Computed values

At the DFT (PBEsol) level, a neutral Ni vacancy (site 2 of 5) in NbNi14Zn (space group P4/mmm) (32-atom cell, from the pure elements) shows a formation energy of 1.36 eV.

According to DFT-LDA, Ag substituting for Rh in BaRh2In9 (space group P6/mmm) (1 in 4) (remark: doubtful: it includes the strain energy of another functional's geometry) has a ΔE_sub of 1.94 eV.

According to HSE06+D3(BJ), InSb3S6 (space group No. 11) has a computed electronic band gap of 1.04 eV.

According to PET-OMat-S (machine-learned potential), the (10-10) surface of Nb2C (space group P-3m1) (10.8 Å film) has a surface energy γ of 2.76 J m-2.

At the DFT (PBEsol) level, a film, in (10-10) orientation, of TiTl2LiCl6 (around 12 Å in thickness, indices relative to the ordered structure's axes, outermost Cl exchanged for F) shows a VBM depth below vacuum of 3.86 eV.

According to r2SCAN meta-GGA, the (010) surface plane of Pb2MgSSe2 (space group No. 44) (5.9 Å thin film) has a surface energy γ of 0.14 J m-2.

According to DFT-LDA, the (11-20) surface plane of PdBaGe2 (space group No. 166) (12.8 Å thin film) has a near-Fermi-level density of states (DOS, window half-width ≈ 0.2 eV) of 0.464 states/eV per atom.

According to HSE06 hybrid DFT, a film, in (100) orientation, of CuLi5O4 (around 10 Å in thickness, indices relative to the ordered structure's axes, outermost Li exchanged for Na) has a computed electronic band gap of 2.10 eV.